Compound, Space group, Method, Remark, "E_mix (ref. Mg2CdZnS2O2 and Mg2CdZnTe2O2, both Pm) [meV atom⁻¹]"
Cd1 Mg2 O2 S1 Te1 Zn1, Pm, HSE03, doubtful: it includes the strain energy of another functional's geometry, 53.94